DFT results

Pd2Ge in P4/nmm
functional: HSE06
remark: doubtful: it includes the strain energy of another functional's geometry
energy difference ΔE with respect to the P-62m phase: 63.53 meV atom⁻¹

Ir1 Si1 Zr1 in Pnma
functional: LDA
remark: doubtful: it includes the strain energy of another functional's geometry
energy difference ΔE with respect to the P-62m phase: -39.30 meV atom⁻¹

AgZn5 in P4/mmm
functional: PBEsol+D3(BJ)
remark: doubtful: it includes the strain energy of another functional's geometry
energy difference ΔE with respect to the P-62m phase: 56.43 meV atom⁻¹

LiNi5 in R32
functional: MS0
remark: doubtful: it includes the strain energy of another functional's geometry
energy difference ΔE with respect to the P-62m phase: -28.45 meV atom⁻¹

HgCu5 in Amm2
functional: RPA@r2SCAN
energy difference ΔE with respect to the P-62m phase: 19.51 meV atom⁻¹

dipotassium disulfide in P6₃/mmc, wurtzite input cell
functional: rSCAN
remark: doubtful: it includes the strain energy of another functional's geometry
energy difference ΔE with respect to the P-62m phase: 775.0 meV atom⁻¹